[PBE+D3] GaInSb2 [P3m1, trigonal], (11-20) slab, slab thickness = 6.7 Å: calculated energy band gap = 0.50 eV [measured: bulk Ga0.5In0.5Sb (alloy, F-43m): band gap 0.34 eV]
[HSEsol] HfPtSSe3 [Pm, monoclinic]: calculated energy band gap = 0.37 eV
[HSE06@PBE] moganite (O2Si) [C2/c, monoclinic], (001) slab, slab thickness = 3.4 Å: calculated energy band gap = 6.74 eV [measured: bulk O2Si (phase not stated): band gap 9.0 eV (300 K)]
[revPBE] BiNaO2 [C2/c, monoclinic], (001) slab, slab thickness = 9.6 Å: calculated energy band gap = 1.75 eV